DFT results

compound & case & functional & remark & result \\
\hline
gas-phase reaction SiF3(NHiPr) → SiF3 + NHiPr & - & r²SCAN-D4//PBE0-D3(BJ) & not checked against measurements & enthalpy of bond dissociation at 298 K 441.5 kJ mol⁻¹ \\
gallium(III) arsenide & Si incorporated on the Ga sublattice (SiGa), using elemental reference phases for the atomic chemical potentials & HSE06 & not checked against measurements & E_form (EF at midgap) 0.96 eV; thermodynamically stable charge state at EF = E_VBM + Eg/2 1 e; E_f(q = +1, EF = E_VBM) 0.28 eV \\